Computed values

Within r2SCAN-D4//ωB97X-D3(BJ), the gas-phase dissociative ionization e⁻ + SnEt2Cl → SnEtCl⁺ + C2H5 + 2 e⁻ (remark: not checked against measurements) is found to have a reaction threshold energy from thermochemistry at 0 K of 9.08 eV.

Within PBE0-D3(BJ)//ωB97X-D3(BJ), the gas-phase dissociative ionization e⁻ + MoCp2Me → MoCpMe + Cp⁺ + 2 e⁻ (remark: not checked against measurements) is found to have a reaction threshold energy from thermochemistry at 0 K of 12.30 eV.

the Ga⁺ + S⁻ ion-pair channel in gas-phase electron–GaS collisions was studied in r2SCAN-D4//ωB97X-D3(BJ) (remark: not checked against measurements), where its reaction threshold energy from thermochemistry at 0 K equals 7.81 eV.

the gas-phase dissociative ionization e⁻ + Sc(OMe) → Sc⁺ + OCH3 + 2 e⁻ was studied in CCSD(T)//ωB97X-D3(BJ) (remark: not checked against measurements; spin-contaminated), where its reaction threshold energy from thermochemistry at 0 K equals 11.32 eV.

the gas-phase DEA pathway from TeH(CF3) to the fragment anion CF3⁻ and its neutral counterpart TeH was studied in CCSD(T)//ωB97X-D3(BJ) (remark: not checked against measurements), where its reaction threshold energy from thermochemistry at 0 K equals 0.38 eV.

Within ωB97M-V//ωB97X-D3(BJ), the gas-phase dissociative electron attachment e⁻ + MoCl4(NCMe)2 → MoCl4(NCMe)⁻ + MeCN (NCMe: acetonitrile) (remark: not checked against measurements) is found to have a reaction threshold energy from thermochemistry at 0 K of -2.07 eV.

Within PBE0-D3(BJ)//ωB97X-D3(BJ), the gas-phase dissociative ionization e⁻ + Mo(PhEt)(CO)3 → Mo(CO)3 + PhEt⁺ + 2 e⁻ (PhEt: ethylbenzene) (remark: not checked against measurements) is found to have a reaction threshold energy from thermochemistry at 0 K of 11.19 eV.

the gas-phase dissociative ionization e⁻ + ZrCp2Cl → ZrCp2 + Cl⁺ + 2 e⁻ was studied in r2SCAN-D4//ωB97X-D3(BJ) (remark: not checked against measurements), where its reaction threshold energy from thermochemistry at 0 K equals 18.24 eV.